Calculated properties

Task: estimate the EAM (force field) result for NiAl5 (#167).
Answer: lowest zone-center optical phonon frequency (negative if imaginary) 93.34 cm⁻¹

Q: What does PET-OMAD-S (machine-learned potential) give for ordered Hg0.25Zn0.75S (#6) (+1% biaxial strain in the (010) plane)?
A: The lowest zone-center optical phonon frequency (negative if imaginary) is 33.22 cm⁻¹.

Task: estimate the PET-OMat-S (machine-learned potential) result for ordered Hf0.5Zr0.5O2 (#115) (+0.75% biaxial strain in the (001) plane).
Answer: lowest zone-center optical phonon frequency (negative if imaginary) 58.67 cm⁻¹

Q: What does SevenNet-0 (machine-learned potential) give for LuScO3 (#156)?
A: The lowest zone-center optical phonon frequency (negative if imaginary) is 133.7 cm⁻¹.